Computed values

* an O vacancy in amorphous InGaZnO4, 168-atom sample no. 7, Fermi level at the conduction band minimum, against ½O2: DFT-r2SCAN (remark: a learned potential made the glass; not checked against measurements; corrected for the glass's own relaxation) lowest formation energy plus long-range migration barrier (charge +2) 3.08 eV